- fluorinated α-Al2O3(0001), with 5.1 terminal F and 5.1 bridging F per nm², recoil ejection of Al from the surface, kick along the outward normal to the Al atom, which has 5 Al-O and 1 Al-F bonds to the surface and lies 3.24 Å below the highest atom, 1.37 nm² cell at 0 K, one trajectory after a recoil of 24.94 eV: r2SCAN molecular dynamics kinetic energy of the Al along the normal (at 78.66 fs) 5.19 eV, kinetic energy of the Al along the normal (at 87.36 fs) 5.02 eV